Calculated properties

| crystal | space group | system | theory | result |
|---|---|---|---|---|
| Fe7InCN | F-43m, No. 216 | - | GGA-PBEsol | bulk modulus B_0 242 GPa |
| Zr4CN3 | P4/mmm, No. 123 | (110) face, t_film = 9.2 Å | r²SCAN | ⟨d_NN⟩ 2.203 Å; film thickness t from the outermost nuclear positions 7.112 Å; minimum interatomic distance 2.080 Å |